Computed values

DFT-LDA predicts that ordered Hg0.5Zn0.5S [P63mc] has a calculated band gap of 0.32 eV.